We ran GGA-PBEsol on hexagonal Sc₄InB₂S (P6̄m2, #187) and found that its electronic density of states near the Fermi level (within about 0.2 eV) is 0.683 states/eV per atom, its G_Hill is 37.03 GPa, its polycrystalline Young's modulus (Hill) is 97.18 GPa, its second-order elastic constant C11 is 119.9 GPa, its second-order elastic constant C12 is 82.00 GPa and its second-order elastic constant C13 is 46.85 GPa.

When orthorhombic Ti₃MoIr₂ (Cmmm, #65) is calculated with LDA, the electronic density of states near the Fermi level (within about 0.2 eV) is 0.439 states/eV per atom.

We ran GGA-PBEsol on monoclinic CoCuAl₅ (Cm, #8) and found that its electronic density of states near the Fermi level (within about 0.2 eV) is 0.446 states/eV per atom, its G_Hill is 39.93 GPa, its polycrystalline Young's modulus (Hill) is 106.3 GPa, its ν_VRH is 0.331, its longitudinal wave velocity of the polycrystalline aggregate is 6.022 km s⁻¹ and its transverse sound velocity v_t of the polycrystalline aggregate is 3.025 km s⁻¹.

When tetragonal TaAu (P4/nmm, #129) (-2.4% uniaxial strain along [100]) is calculated with SCAN, the electronic density of states near the Fermi level (within about 0.2 eV) is 0.756 states/eV per atom and the mean Fermi speed is 5.136 10⁵ m/s.

We ran BLYP on tetragonal SrAg₂SnSi (I4mm, #107) (on the lattice of SrMg2SnSi) (remark: doubtful) and found that its electronic density of states near the Fermi level (within about 0.2 eV) is 0.397 states/eV per atom.

We ran HISS+SOC on orthorhombic Ta₃NbW₂Ag₂ (Pmm2, #25) (on the lattice of Ta3NbW2Ru2) and found that its electronic density of states near the Fermi level (within about 0.2 eV) is 0.563 states/eV per atom.

We ran BEEF-vdW on monoclinic SnVS₄ (P2/m, #10) (remark: doubtful: it relaxed to a cell whose proportions differ from the given one's by over 8%) and found that its electronic density of states near the Fermi level (within about 0.2 eV) is 0.474 states/eV per atom, its spin polarisation of the electronic states near the Fermi level is 81.12 % and its largest local magnetic moment (spin contribution) is 0.962 μ_B.

We ran GGA-PBEsol on tetragonal LaCo₂SiAs (I4mm, #107) and found that its electronic density of states near the Fermi level (within about 0.2 eV) is 0.669 states/eV per atom, its spin polarisation of the electronic states near the Fermi level is 23.00 %, its G_Hill is 73.54 GPa, its polycrystalline Young's modulus (Hill) is 185.0 GPa, its second-order elastic constant C11 is 235.2 GPa and its second-order elastic constant C12 is 66.36 GPa.

We ran GGA-PBEsol on Cu3Au-type Pt₃Ge and found that its electronic density of states near the Fermi level (within about 0.2 eV) is 0.381 states/eV per atom and its mean Fermi speed is 3.297 10⁵ m/s.

When rhombohedral V₄Mo (R3̄m, #166) (at 4 GPa) is calculated with r²SCAN, the electronic density of states near the Fermi level (within about 0.2 eV) is 1.342 states/eV per atom.

We ran SCAN on orthorhombic ordered Ti₀.₅Zr₁.₅Ga (Fmm2, #42) (on the lattice of HfZr3Ga2) and found that its electronic density of states near the Fermi level (within about 0.2 eV) is 1.069 states/eV per atom.

When cubic Si₄C₃Ge (P4̄3m, #215) (at 8 GPa) is calculated with MS2, the electronic density of states near the Fermi level (within about 0.2 eV) is 0.141 states/eV per atom.